[DFT (r2SCAN)] Ba2PN3 (P-1, #2): mean Bader atomic volume of barium = 24.2 Å3, mean Bader atomic volume of phosphorus = 4.2 Å3, mean Bader atomic volume of nitrogen = 17.0 Å3
[DFT (r2SCAN)] Al6AuBa2Si4 (R-3m, #166) (remark: metallic, and in good metals electrons carry most of the heat): Pugh's ratio B/G = 1.69, longitudinal sound velocity = 5.38 km s⁻¹, S-wave velocity V_S = 3.10 km s⁻¹, average speed of sound = 3.44 km s⁻¹, T_Debye = 361 K, lower limit of lattice thermal conductivity = 0.80 W/m·K
[r2SCAN+rVV10] WTa2S6 (C2/m, #12): theoretical band gap with SOC = 0.00 eV
[DFT (r2SCAN)] In5RhPr (P4/mmm, #123): imaginary dielectric function ε_2 (interband only) at 3 eV = 13, imaginary dielectric function ε_2 (interband only) at 5 eV = 6.6
[hybrid DFT (HSE06)] C12H26N2O10 (P-1, #2): theoretical band gap E_g = 6.50 eV
[DFT (r2SCAN)] Sc13Ga2 (P-1): magnetic moment = 0.05 μB per atom
[r2SCAN + spin-orbit coupling] C9H13NO3S2 (Pmn21, #31): valence-band spin splitting = 0.00 meV, spin splitting Δ_CB = 0.00 meV
[DFT (r2SCAN)] ordered Cd0.5Zn0.5O (Cmc21, #36): Cd 4d electron count per atom (filled states) = 9.9, occupied Cd 4d band center relative to the valence band maximum = -7.08 eV, Zn 3d electron count per atom (filled states) = 9.9, occupied Zn 3d band center relative to the valence band maximum = -4.61 eV, O 2p electron count per atom (filled states) = 5.3, occupied O 2p band center relative to the valence band maximum = -2.60 eV
[r2SCAN shifted to the HSE06 gap + spin-orbit coupling] Sb2Te2Se (R3m, #160): n(0) = 6.07, ε_∞ = 36.9, index of refraction at 589 nm = 5.42, zero-frequency electronic birefringence Δn(0) = 0.772, optical birefringence at 589 nm = 2.065, photon energy hν at the 1 per micron onset of direct absorption = 0.43 eV
[r2SCAN+rVV10] SnAg2BaSe3S (P1, #1), Mössbauer signal from 119Sn nuclei: isomer shift at Sn nuclei (CaSnO3 or SnO2 standard) = 1.53 mm/s, quadrupole splitting (QS) at the Sn site = 0.12 mm/s, V_zz at the Sn nucleus = -1.41 ×10²¹ V/m², Sn-site field-gradient asymmetry parameter = 0.33
[r2SCAN+rVV10 shifted to the HSE06 gap] Sn2ZnPbCl8 (P-1, #2): photon energy hν at the 1 per micron onset of direct absorption = 3.93 eV, theoretical absorption threshold measured from the band-gap energy = 0.10 eV, photon energy hν at the 10 per micron onset of direct absorption = 4.15 eV, absorption coefficient at 589 nm from direct transitions = 0.00 per μm, η_max of an ideal 0.5 μm thick solar cell (direct transitions only) = 0.1 %
[r2SCAN shifted to the HSE06 gap] Ag2PdCl4 (Cmce): RI at 589 nm (along a) = 2.24, refractive index for 589 nm light polarised parallel to the b-axis = 2.28, refractive index along the c axis at 589 nm = 2.30